First-principles data

BN (F-43m), interstitial Mo, neutral by PBEsol (remark: from a small supercell, whose images affect the defect strongly) => nearest-neighbor Mo–N distance (3 N atoms) 2.03 Å, Mo–N bond-stretching force constant (3 nearest N neighbours) 19.2 eV/Å², Mo–N distance (4th to 6th nearest N atoms) 2.06 Å, Mo–N stretching force constant for the 4th to 6th nearest N atoms 18.6 eV/Å²